Simulation summary

Q: What does the study of adsorption in HSE06+D4 (starting from r2SCAN's structures) give for the (0001) facet of Ga1 Ge1 Mo1 in No. 153?
A: The adsorption energy E_ads of CO calculated using HSE06 with the D4 dispersion correction is -2.38 eV.

Task: estimate the the study of adsorption in HSE06+D4 (starting from r2SCAN's structures) result for the (102) surface of Ag2BeSnTe4 in I-42m (slab: large).
Answer: adsorption energy E_ads of CO calculated using HSE06 with the D4 dispersion correction -0.85 eV

Task: estimate the the study of adsorption in HSE06+D4 (starting from r2SCAN's structures) result for the (100) surface of Sr2MnSn2O8 in C2/m.
Answer: adsorption energy E_ads of CO calculated using HSE06 with the D4 dispersion correction -0.49 eV

Q: What does the study of adsorption in HSE06+D4 (starting from r2SCAN's structures) give for the (1 0 2) facet of Ag1 In1 S4 Zn2 in No. 121 (slab: large)?
A: The adsorption energy E_ads of CO calculated using HSE06 with the D4 dispersion correction is -0.36 eV.

Task: estimate the the study of adsorption in HSE06+D4 (starting from r2SCAN's structures) result for the (1 0 0) facet of rock-salt MgS.
Answer: adsorption energy E_ads of CO calculated using HSE06 with the D4 dispersion correction -0.43 eV

Task: estimate the the study of adsorption in HSE06+D4 (starting from r2SCAN+rVV10's structures) result for the (1 0 0) facet of Cs2 F7 U1 in No. 14.
Answer: adsorption energy E_ads of CO calculated using HSE06 with the D4 dispersion correction -0.17 eV

Task: estimate the the study of adsorption in HSE06+D4 (starting from r2SCAN+rVV10's structures) result for the (2 0 1̄) facet of Ag2 Cd1 Ge1 Se2 Te2 in No. 5 (slab: large).
Answer: adsorption energy E_ads of CO calculated using HSE06 with the D4 dispersion correction -0.50 eV

Q: What does the study of adsorption in HSE06+D4 (starting from r2SCAN+rVV10's structures) give for the (0 1 0) facet of Al2 Se1 Te2 in No. 9 (slab: large)?
A: The adsorption energy E_ads of CO calculated using HSE06 with the D4 dispersion correction is -0.67 eV.

Task: estimate the the study of adsorption in HSE06+D4 (starting from r2SCAN+rVV10's structures) result for the (0 0 1) facet of Au1 Se4 Sn5 in No. 139.
Answer: adsorption energy E_ads of CO calculated using HSE06 with the D4 dispersion correction -0.18 eV

Q: What does the study of adsorption in HSE06+D4 (starting from r2SCAN+rVV10's structures) give for the (1 0 0) facet of O7 Sn2 Sr3 in No. 63?
A: The adsorption energy E_ads of CO calculated using HSE06 with the D4 dispersion correction is -0.85 eV.

Q: What does the study of adsorption in HSE06+D4 (starting from r2SCAN+rVV10's structures) give for the (101̄0) facet of Au6 Rb4 S2 Se3 in No. 157?
A: The adsorption energy E_ads of CO calculated using HSE06 with the D4 dispersion correction is -0.44 eV.

Q: What does the study of adsorption in HSE06+D4 (starting from r2SCAN+rVV10's structures) give for the (0 0 1) facet of Al1 Ga1 P2 S8 in No. 16 (remark: on one of two sides that nearly tie)?
A: The adsorption energy E_ads of CO calculated using HSE06 with the D4 dispersion correction is -0.16 eV.

Q: What does the study of adsorption in HSE06+D4 (starting from r2SCAN's structures) give for the (0 0 1) facet of As3 Pt7 Sr2 Ti1 in No. 119?
A: The adsorption energy E_ads of CO calculated using HSE06 with the D4 dispersion correction is -1.719 eV.

Task: estimate the the study of adsorption in HSE06+D4 (starting from r2SCAN's structures) result for the (0 0 1) facet of O5 P1 V1 in No. 129.
Answer: adsorption energy E_ads of CO calculated using HSE06 with the D4 dispersion correction -0.30 eV

Task: estimate the the study of adsorption in HSE06+D4 (starting from r2SCAN+rVV10's structures) result for the (1 1 0) facet of zinc-blende AlSb.
Answer: adsorption energy E_ads of CO calculated using HSE06 with the D4 dispersion correction -0.71 eV

Q: What does the study of adsorption in HSE06+D4 (starting from r2SCAN's structures) give for the (1 1 0) facet of Mo3 Nb4 Ti1 in No. 229?
A: The adsorption energy E_ads of CO calculated using HSE06 with the D4 dispersion correction is -3.13 eV.

Q: What does the study of adsorption in HSE06+D4 (starting from r2SCAN's structures) give for the (0 1 0) facet of Hf1 W1 in No. 65?
A: The adsorption energy E_ads of CO calculated using HSE06 with the D4 dispersion correction is -3.24 eV.

Q: What does the study of adsorption in HSE06+D4 (starting from r2SCAN's structures) give for the (0 1 0) facet of wurtzite-stannite Ag₂HgGeS₄ (slab: large)?
A: The adsorption energy E_ads of CO calculated using HSE06 with the D4 dispersion correction is -0.33 eV.

Task: estimate the the study of adsorption in HSE06+D4 (starting from r2SCAN's structures) result for the (112̄0) facet of Nb1 W4 in No. 166.
Answer: adsorption energy E_ads of CO calculated using HSE06 with the D4 dispersion correction -2.488 eV

Task: estimate the the study of adsorption in HSE06+D4 (starting from r2SCAN+rVV10's structures) result for the (1 1 0) facet of C6 Cs2 Fe1 N6 Ni1 in No. 225.
Answer: adsorption energy E_ads of CO calculated using HSE06 with the D4 dispersion correction -0.21 eV

Task: estimate the the study of adsorption in HSE06+D4 (starting from r2SCAN's structures) result for the (010) surface of MgSnAsP in Cc (slab: large).
Answer: adsorption energy E_ads of CO calculated using HSE06 with the D4 dispersion correction -0.72 eV

Q: What does the study of adsorption in HSE06+D4 (starting from r2SCAN's structures) give for the (1 3 1) facet of C1 N5 Zr6 in No. 12?
A: The adsorption energy E_ads of CO calculated using HSE06 with the D4 dispersion correction is -1.09 eV.

Task: estimate the the study of adsorption in HSE06+D4 (starting from r2SCAN's structures) result for the (1 1 0) facet of chalcopyrite CuGaTe₂ in No. 122.
Answer: adsorption energy E_ads of CO calculated using HSE06 with the D4 dispersion correction -0.63 eV

Task: estimate the the study of adsorption in HSE06+D4 (starting from r2SCAN+rVV10's structures) result for the (1 0 0) facet of Cd1 F6 U1 in No. 225.
Answer: adsorption energy E_ads of CO calculated using HSE06 with the D4 dispersion correction -0.40 eV

Task: estimate the the study of adsorption in HSE06+D4 (starting from r2SCAN's structures) result for the (1 1 0) facet of Ca1 Hf2 Ir3 in No. 123.
Answer: adsorption energy E_ads of CO calculated using HSE06 with the D4 dispersion correction -2.776 eV

Task: estimate the the study of adsorption in HSE06+D4 (starting from r2SCAN+rVV10's structures) result for the (112̄0) facet of Bi2 Sb2 Se3 Te3 in No. 160.
Answer: adsorption energy E_ads of CO calculated using HSE06 with the D4 dispersion correction -0.16 eV

Q: What does the study of adsorption in HSE06+D4 (starting from r2SCAN+rVV10's structures) give for the (1 0 0) facet of ordered Mg₀.₇₅Cd₀.₂₅Te in No. 215?
A: The adsorption energy E_ads of CO calculated using HSE06 with the D4 dispersion correction is -0.41 eV.

Task: estimate the the study of adsorption in HSE06+D4 (starting from r2SCAN+rVV10's structures) result for the (0 1 0) facet of Ag1 Ga1 Mg1 Te3 in No. 8.
Answer: adsorption energy E_ads of CO calculated using HSE06 with the D4 dispersion correction -0.52 eV

Q: What does the study of adsorption in HSE06+D4 (starting from r2SCAN+rVV10's structures) give for the (2 1 0) facet of B1 F4 In1 in No. 62?
A: The adsorption energy E_ads of CO calculated using HSE06 with the D4 dispersion correction is -0.17 eV.

Q: What does the study of adsorption in HSE06+D4 (starting from r2SCAN+rVV10's structures) give for the (0001) facet of Bi2 Se5 Sr2 in No. 164?
A: The adsorption energy E_ads of CO calculated using HSE06 with the D4 dispersion correction is -0.06 eV.

Task: estimate the the study of adsorption in HSE06+D4 (starting from r2SCAN+rVV10's structures) result for the (1 0 2) facet of ordered Mg₀.₇₅Hg₀.₂₅Te in No. 121 (slab: large).
Answer: adsorption energy E_ads of CO calculated using HSE06 with the D4 dispersion correction -0.52 eV

Q: What does the study of adsorption in HSE06+D4 (starting from r2SCAN+rVV10's structures) give for the (1 1 0) facet of zinc-blende BeTe (slab: large)?
A: The adsorption energy E_ads of CO calculated using HSE06 with the D4 dispersion correction is -0.90 eV.